DFT results

PBEsol predicts that v_N⁰ (next to 4 Sc and 2 Ti) in Sc5Ti3N8 (#166) (32-atom cell, μ_i = μ_i(pure element)) has a defect formation energy of 3.83 eV.
TM predicts that Ag_i⁰ in Ag3VS3Se (#160) (32-atom cell, μ_i = μ_i(pure element)) (remark: doubtful: it includes the strain energy of another functional's geometry) has a defect formation energy of 0.86 eV.
MACE-MPA-0 (machine-learned potential) gives v_Se⁰ (site 3 of 3) in Cd7Se5Te2 (#119) (28-atom cell, μ_i = μ_i(pure element)) a defect formation energy of 2.20 eV.
OFR2 gives v_Al⁰ (5-fold site) in LaGaAl3 (#107) (45-atom cell, μ_i = μ_i(pure element)) (remark: doubtful: it includes the strain energy of another functional's geometry) a defect formation energy of 0.55 eV.
r2SCAN predicts that Sb_P⁰ (site 1 of 2) in Al6P2As3Sb (#6) (72-atom cell, μ_i = μ_i(pure element)) has a defect formation energy of 1.12 eV.
r2SCAN gives a neutral Ru vacancy (site 1 of 11) in Ru15Rh (Amm2) (48-atom cell, Ru-rich) a defect formation energy of 2.56 eV.
r2SCAN+SOC predicts that H_i⁰ in Ti3WMo2B4 (#38) (30-atom cell, μ_i = μ_i(pure element)) (remark: doubtful: it includes the strain energy of another functional's geometry) has a defect formation energy of -0.04 eV.
r2SCAN gives v_Mn⁰ in a sheet of Mg2MnI6 (36-atom cell, μ_i = μ_i(pure element)) a defect formation energy of 4.12 eV.
MACE-MPA-0 (machine-learned potential) predicts that v_Si⁰ in GeSi4O10 (#22) (30-atom cell, μ_i = μ_i(pure element)) has a defect formation energy of 13.29 eV.
MACE-MPA-0 (machine-learned potential) gives O_i⁰ in CuI3 (#2) (supercell of 32 atoms, under copper-rich conditions) (remark: doubtful: it relaxed to a cell whose proportions differ from the given one's by over 8%) a defect formation energy of -0.19 eV.
rVV10 predicts that a neutral Se vacancy (site 5 of 6) in PdZrMoSe6 (Cm) (27-atom cell, from the pure elements) has a defect formation energy of 1.74 eV.
rVV10 predicts that In_Sb⁰ (site 3 of 5) in InSb5Te9 (#156) (45-atom cell, μ_i = μ_i(pure element)) has a defect formation energy of -0.23 eV.
rVV10 predicts that a neutral Te vacancy in HgTeSe2 (C2/m) (36-atom cell, from the pure elements) (remark: doubtful) has a defect formation energy of 0.94 eV.
PBEsol gives a neutral Cu vacancy in RuCuAl3 (I4mm) (25-atom cell, from the pure elements) a defect formation energy of 0.77 eV.
r2SCAN predicts that v_Ni⁰ (site 1 of 2) in Sc5PdNi4 (#123) (40-atom cell, μ_i = μ_i(pure element)) has a defect formation energy of 1.40 eV.
r2SCAN predicts that a neutral Pd-on-Mg antisite (next to 7 Mg and 7 Pd) in Mg4Pd3 (R-3) (28-atom cell, Mg-rich) has a defect formation energy of 1.86 eV.
PBEsol predicts that a neutral In interstitial in In2Ga2PSb3 (R-3m) (32-atom cell, from the pure elements) (remark: doubtful) has a defect formation energy of 0.81 eV.
r2SCAN gives v_Al⁰ (site 2 of 7) in Al7P6As (#160) (56-atom cell, μ_i = μ_i(pure element)) a defect formation energy of 5.15 eV.
MACE-MPA-0 (machine-learned potential) predicts that v_P⁰ (site 1 of 2) in Ga3NPAs (#156) (48-atom cell, μ_i = μ_i(pure element)) has a defect formation energy of 2.33 eV.
PBEsol predicts that a neutral Hf-on-Pt antisite in MgHfPtZn (F-43m) (32-atom cell, from the pure elements) has a defect formation energy of 4.29 eV.
PBEsol predicts that v_La⁰ in La2Zn3GaGe4 (#115) (30-atom cell, μ_i = μ_i(pure element)) (remark: doubtful) has a defect formation energy of 2.93 eV.
r2SCAN gives Al_Ga⁰ (site 3 of 3) in Sc2Ga8Al (#123) (44-atom cell, μ_i = μ_i(pure element)) a defect formation energy of 0.08 eV.
PET-OMat-S (machine-learned potential) predicts that v_Al⁰ in TaFe2Al (#123) (32-atom cell, μ_i = μ_i(pure element)) has a defect formation energy of 3.93 eV.
PET-OMAD-S (machine-learned potential) predicts that v_In⁰ (site 1 of 2) in InGaAlP3 (#6) (24-atom cell, μ_i = μ_i(pure element)) has a defect formation energy of 3.94 eV.
r2SCAN predicts that Ge_Zn⁰ in Rh2ZnGe (#225) (32-atom cell, μ_i = μ_i(pure element)) has a defect formation energy of 1.13 eV.
PET-OMAD-S (machine-learned potential) gives Cr_i⁰ in α-Cr (32-atom cell, μ_i = μ_i(pure element)) a defect formation energy of 6.35 eV.
PBEsol predicts that v_Se⁰ (next to 2 Cr and 1 Se) in CrAuSe4 (#10) (24-atom cell, μ_i = μ_i(pure element)) has a defect formation energy of 1.32 eV.
r2SCAN gives a neutral Te interstitial in Y8Te (P-62m) (27-atom cell, Y-rich) a defect formation energy of 2.10 eV.
r2SCAN gives Va_Pd⁰ (site 3 of 3) in V3Pd5 (#65) (supercell of 32 atoms, under vanadium-rich conditions) (remark: doubtful: the cells may be in different spin or electronic states, so their differences needn't come from the stated change) a defect formation energy of 1.04 eV.
PBEsol gives Ga_Al⁰ (next to 7 Al and 5 Ga) in Ga5Al7 (#12) (supercell of 36 atoms, under aluminum-rich conditions) a defect formation energy of -0.05 eV.
LDA predicts that v_La⁰ in LaY3O6 (#146) (70-atom cell, μ_i = μ_i(pure element)) (remark: doubtful: it includes the strain energy of another functional's geometry) has a defect formation energy of 12.88 eV.
PBEsol predicts that a neutral V vacancy in Hf2Ti2VN5 (R-3m) (40-atom cell, from the pure elements) (remark: doubtful) has a defect formation energy of 2.04 eV.